Calculations on substitutional Al neighboring Cr at an interstitial site in c-Si (charge 0, spin 5/2, about C3v symmetry, nucleus: Si with 4 Si at 2.32 to 2.41 Å and 1 Cr at 2.50 Å, 2.5 Å from the atom with the most spin, mean of 3 alike) with HSE06 (remark: the isotropic part lacks core polarization) yield an isotropic ²⁹Si hyperfine coupling a of 9.09 MHz and an axial ²⁹Si hyperfine coupling b (A∥ = a + 2b) of 0.59 MHz.